DFT-r2SCAN gives Ru<sub>2</sub>Ta<sub>2</sub>La (space group I4/mmm) a n(La 5d) per atom summed over filled states of 2.1, a normalized first moment of the occupied La 5d projected density of states about E<sub>F</sub> of -2.12 eV, a n(La 4f) per atom summed over filled states of 0.2, a normalized first moment of the occupied La 4f projected density of states about E<sub>F</sub> of -1.75 eV, a n(Ta 5d) per atom summed over filled states of 3.8 and a normalized first moment of the occupied Ta 5d projected density of states about E<sub>F</sub> of -2.46 eV. DFT-r2SCAN predicts that Fe<sub>6</sub>MnGe<sub>6</sub> (space group Immm) has a n(Ge 4p) per atom summed over filled states of 3.0 and a normalized first moment of the occupied Ge 4p projected density of states about E<sub>F</sub> of -4.33 eV. r2SCAN+rVV10 gives U<sub>3</sub>NaCs<sub>3</sub>Se<sub>8</sub> (space group R-3m) a n(Cs 5p) per atom summed over filled states of 6.0, an occupied Cs 5p band center relative to the valence band maximum of -9.22 eV, a n(U 6d) per atom summed over filled states of 2.3, a n(U 5f) per atom summed over filled states of 2.9, an occupied U 5f band center relative to the valence band maximum of -0.85 eV and a n(Se 4p) per atom summed over filled states of 4.6. DFT-r2SCAN predicts that La5Sn3N (space group C2/m) has a n(La 5d) per atom summed over filled states of 1.9, a normalized first moment of the occupied La 5d projected density of states about E<sub>F</sub> of -1.70 eV, a n(La 4f) per atom summed over filled states of 0.2, a normalized first moment of the occupied La 4f projected density of states about E<sub>F</sub> of -1.25 eV, a n(Sn 5s) per atom summed over filled states of 1.4 and a normalized first moment of the occupied Sn 5s projected density of states about E<sub>F</sub> of -6.67 eV.